HISS gives interstitial H near the interface of monoclinic HfO2(001) on amorphous SiO2 (4.4 Å into the amorphous SiO2 from interface 2, bonded to 1 O at charge +1, bonded to 1 Si at charge -1, Fermi level at the VBM of monoclinic HfO2, against H2 molecules) (remark: one site in one model; its depth differs with its charge; not checked against measurements) a defect formation energy E_f for q = +1 of -2.90 eV.
RPBE//rev-vdW-DF2 predicts that SiClI adsorbed on Si-terminated tetragonal WSi2(112) (remark: the same calculation in rev-vdW-DF2 missed its lab check) has a ΔE_form (ref. HCl(g), SiH4(g), HI(g), H2(g)) of -1.56 eV.
optB88-vdW//rev-vdW-DF2 predicts that CHCCCHO on Mo(110) (remark: the same calculation in rev-vdW-DF2 missed its lab check) has an energy of formation from CH4(g), H2O(g) and H2(g) of 2.94 eV.
HSE06 (relaxed in HSE06) gives O at an interstitial site in amorphous In-Zn oxide (In:Zn = 1:5 at. ratio) (at a site where it rests at charge 0 as a peroxide ion, with O bonded to Zn at 1.99 Å, In at 2.21 Å, and O bonded to Zn at 2.03 Å, In at 2.20 Å, In at 2.47 Å, Fermi level at the conduction band minimum, against ½O2) (remark: a learned potential made the glass; not checked against measurements, and a related check on crystals missed; one site in one model) an E^f (q = 0) of 0.70 eV and an E^f (q = -2) of -0.77 eV.
HSE06 (relaxed in HSE06) gives one added water molecule (whole or as two hydroxyls) in amorphous Ga-Zn oxide (Ga:Zn = 5:1) (at a site beside a void where it rests at charge 0 as two hydroxyls, with O bonded to Ga at 1.93 Å, Ga at 2.11 Å, Ga at 2.11 Å, and O bonded to Ga at 1.93 Å, Ga at 1.97 Å, Fermi level at the conduction band minimum, against water vapour) (remark: a learned potential made the glass; not checked against measurements, and a related check on crystals missed; without dispersion; one site in one model) an E^f (q = 0) of -0.49 eV.
r2SCAN+rVV10//rev-vdW-DF2 gives COOH on the mixed nickel/silicon-terminated NiSi (111) surface (remark: the same calculation in rev-vdW-DF2 missed its lab check) an energy of formation from H2O(g), CH4(g) and H2(g) of 1.10 eV.
r2SCAN+rVV10//rev-vdW-DF2 gives Ru(cyclo[CCHCHCHCHCH])(chd) adsorbed on Ru(10-11) (chd: 1,3-cyclohexadiene) (remark: the same calculation in rev-vdW-DF2 missed its lab check) a ΔEf (vs. Ru(s), CH4(g), H2(g)) of 10.44 eV.
RPBE//rev-vdW-DF2 gives HCOO on Ir(211) (remark: the same calculation in rev-vdW-DF2 missed its lab check) an energy of formation from H2O(g), CH4(g) and H2(g) of 1.18 eV.
r²SCAN predicts that F on O's site in amorphous InGaZnO4 (at an O site originally bonded to Ga at 1.93 Å, Zn at 1.95 Å, Ga at 1.97 Å, Fermi level at the conduction band minimum, against ½F2 and ½O2) (remark: a learned potential made the glass; not checked against measurements; one site in one model) has an E^f (q = +1) of -1.84 eV.
rev-vdW-DF2 gives CH3CNCH2/θ-CuAl2(001) (Al-terminated) (remark: this method missed its lab check) an energy of formation from CH4(g), NH3(g) and H2(g) of 2.58 eV.
RPBE//rev-vdW-DF2 predicts that SiBr3 on Si-terminated TiSi(210) (b < c < a setting) (remark: the same calculation in rev-vdW-DF2 missed its lab check; some starts fell apart, so it may be short-lived) has an energy of formation from HBr(g), SiH4(g) and H2(g) of -2.81 eV.
rev-vdW-DF2 predicts that SiF2I/TaSi2(10-12) (Si-terminated) (remark: this method missed its lab check) has a ΔE_form (ref. HF(g), SiH4(g), HI(g), H2(g)) of -4.20 eV.
r²SCAN gives the F_O defect in a-In-Zn-O (In/Zn = 2/1) (O position with first-shell In at 2.05, 2.11, 2.13 Å in the undefected host, EF at the CB minimum, (1/2)F2 and (1/2)O2 as energy references) (remark: a learned potential made the glass; not checked against measurements; one site in one model; in a larger cell the conduction band may take its electrons) an E^f (q = -1) of -0.07 eV.
HSE06 (relaxed in HSE06) predicts that the F_O defect in a-In-Ga-O (In/Ga = 2/1) (on a threefold O site with Ga (1.86, 1.94 Å) and In (2.26 Å) neighbors in the defect-free host, Fermi energy at the conduction band edge, with respect to ½F2 and ½O2) (remark: a learned potential made the glass; not checked against measurements; one site in one model; includes a lasting rearrangement of the glass) has an E^f (q = -1) of 1.43 eV.
RPBE//rev-vdW-DF2 gives SiClOC(CH3)(CHC(CH3)(O)) adsorbed on Ru/Si-terminated CsCl-type RuSi(110) (remark: the same calculation in rev-vdW-DF2 missed its lab check) a formation energy against CH4(g), H2O(g), SiH4(g), HCl(g) and H2(g) of 5.41 eV.
RPBE//rev-vdW-DF2 gives TiNCl on the mixed nitrogen/titanium-terminated TiN (100) surface (remark: the same calculation in rev-vdW-DF2 missed its lab check) a ΔE_form (ref. Ti(s), HCl(g), NH3(g), H2(g)) of -1.00 eV.
optB88-vdW//rev-vdW-DF2 gives SiCl on Cu(111) (remark: the same calculation in rev-vdW-DF2 missed its lab check) an energy of formation from SiH4(g), HCl(g) and H2(g) of -0.98 eV.
HSE06 predicts that interstitial oxygen in amorphous indium gallium zinc oxide (In:Ga:Zn = 2:1:1) (at a site where it rests at charge 0 as a peroxide ion, with O bonded to In at 2.25 Å, In at 2.30 Å, In at 2.63 Å, and O bonded to In at 2.18 Å, In at 2.29 Å, In at 2.30 Å, Fermi level at the conduction band minimum, against ½O2) (remark: a learned potential made the glass; not checked against measurements, and a related check on crystals missed; a single hole may be bound too weakly; one site in one model; includes a lasting rearrangement of the glass) has an E^f (q = -1) of 0.61 eV.
RPBE//rev-vdW-DF2 predicts that Ta((CH3)3CN)(N(CH3)2)N adsorbed on N-terminated ε-TaN(10-11) (remark: the same calculation in rev-vdW-DF2 missed its lab check) has a ΔE_form (ref. Ta(s), CH4(g), NH3(g), H2(g)) of 3.57 eV.
HSE06 predicts that interstitial oxygen in amorphous indium gallium zinc oxide (In:Ga:Zn = 2:3:1) (site hosting a peroxo group at defect charge 0, each O bound to two In (2.11, 2.17 Å for one and 2.12, 2.12 Å for the other), Fermi level at the bottom of the conduction band, with respect to 1/2 O2) (remark: a learned potential made the glass; not checked against measurements, and a related check on crystals missed; one site in one model) has an E^f (q = 0) of 1.30 eV and an E^f (q = -2) of -1.33 eV.
HSE06 (relaxed in HSE06) predicts that O at an interstitial site in amorphous Ga-Zn oxide (Ga:Zn = 1:5 at. ratio) (at a site where it rests at charge 0 as a peroxide ion, with O bonded to Ga at 1.93 Å, Zn at 2.03 Å, Zn at 2.18 Å, and O bonded to Zn at 2.07 Å, Ga at 2.25 Å, Fermi level at the conduction band minimum, against ½O2) (remark: a learned potential made the glass; not checked against measurements, and a related check on crystals missed; one site in one model) has an E^f (q = 0) of 1.12 eV, an E^f (q = -1) of -0.09 eV and an E^f (q = -2) of -1.35 eV.
r2SCAN+rVV10//rev-vdW-DF2 predicts that atomic H on B-precovered Rh(111) (23.5 B/nm²) (surface cell area 1.57 nm²) (remark: the same calculation in rev-vdW-DF2 missed its lab check on clean surfaces; the layer has a lower arrangement that the search missed; the search may have missed a lower arrangement of the layer; the slab's lower magnetic state isn't used) has a formation energy relative to H2(g) of -0.69 eV.
DD-PBE0 predicts that the N_O defect in a-In-Zn-O (In/Zn = 1/3) (O site with bond lengths of 1.92, 2.15 Å (O–Zn) and 2.17, 2.43 Å (O–In) before defect formation, εF at the CBM, μ = ½E(N2) and ½E(O2)) (remark: a learned potential made the glass; not checked against measurements, and a related check on crystals missed; one site in one model) has an E^f (q = +1) of 5.76 eV.
optB88-vdW//rev-vdW-DF2 gives CH2N adsorbed on Al-terminated γ-TiAl(110) (remark: the same calculation in rev-vdW-DF2 missed its lab check) an energy of formation from CH4(g), NH3(g) and H2(g) of 0.18 eV.